{"compound": "Ga3PAsSb", "space_group": "P3m1", "system": "(11-20) surface, 6.1 Å film", "method": "PBE", "ionization potential [eV]": 4.89}
{"compound": "PdTeSe", "space_group": "P3m1", "system": "(11-20) surface plane, 5.8 Å film", "method": "PET-OMat-S (machine-learned potential)", "surface energy [J m-2]": 0.50}
{"compound": "ordered Mg0.25Zn0.75O", "space_group": "Pm-3m", "system": "neutral F at an interstitial site, 32-atom cell, from the pure elements", "method": "PBEsol+D3", "remark": "doubtful: it includes the strain energy of another functional's geometry", "formation enthalpy [eV]": 0.63}
{"compound": "AuCdSn2", "space_group": "P-3m1", "system": "In replacing Cd, 1 in 9", "method": "PBEsol", "density of electronic states g(E) within roughly 0.4 eV on either side of the Fermi level [states/eV per atom]": 0.359}
{"compound": "Cu3Au-type PtNi3", "system": "(111) surface plane, 6.3 Å film", "method": "r2SCAN", "E_vac − EF [eV]": 4.84}
{"compound": "alpha-SnO", "space_group": "P4/nmm", "system": "neutral H interstitial, 32-atom cell", "method": "SCAN", "density of electronic states g(E) within roughly 0.4 eV on either side of the Fermi level [states/eV per atom]": 0.072}
{"compound": "ordered Mg0.5Zn0.5O", "system": "(001) surface slab, about 11 Å thick, with Mn for the outermost Zn", "method": "PBEsol", "density of electronic states g(E) within roughly 0.2 eV on either side of the Fermi level [states/eV per atom]": 0.051, "degree of spin polarisation around EF [%]": 45.37, "maximum spin magnetic moment on a single atom [μB]": 3.966}
{"compound": "Ta2O5", "space_group": "Cmmm", "system": "(010) surface, 13.1 Å film", "method": "PBEsol", "remark": "doubtful: it includes the strain energy of another functional's geometry", "surface energy [J m-2]": 0.80}
{"compound": "Au3Y3Se5S", "space_group": "R3", "method": "PBE", "cell volume per atom [A^3/atom]": 27.3}
{"compound": "ordered W0.5Mo0.5", "space_group": "Cmmm", "system": "(010) surface plane, 11.1 Å film", "method": "PBE", "E_vac − EF [eV]": 4.75}
{"compound": "2H-barium cobaltate", "system": "Sr replacing Ba, 16.7% Sr", "method": "r2SCAN", "degree of spin polarisation around EF [%]": -93.08, "M_tot per cell [μB]": 6.001, "maximum spin magnetic moment on a single atom [μB]": 0.795}
{"compound": "Mg2CdZn3O6", "space_group": "P31m", "method": "r²SCAN+D3(BJ)-ATM", "formation enthalpy [eV per atom]": -1.98}
{"compound": "LiNbO3-type manganese metastannate", "method": "PBE", "remark": "not the ground state", "cell parameter a [Å]": 5.440, "unit-cell edge length c [Å]": 14.31, "volumetric mass density [g/cm³]": 6.021, "⟨dNN⟩ [Å]": 2.086, "average distance from Mn to its 6 nearest neighbors [Å]": 2.228}
{"compound": "TaVC2", "space_group": "R-3m", "system": "Mo replacing Ta, 1 in 7", "method": "optB86b-vdW", "density of electronic states g(E) within roughly 0.4 eV on either side of the Fermi level [states/eV per atom]": 0.422}
{"compound": "beta-Ga2O3", "space_group": "C2/m", "system": "(100) surface, 11.9 Å film", "method": "LDA", "ionization potential [eV]": 7.30}
{"compound": "ordered Hf0.875Zr0.125C", "space_group": "P4/mmm", "system": "neutral C vacancy (site 2 of 4), 32-atom cell", "method": "PBE", "density of electronic states g(E) within roughly 0.4 eV on either side of the Fermi level [states/eV per atom]": 0.190}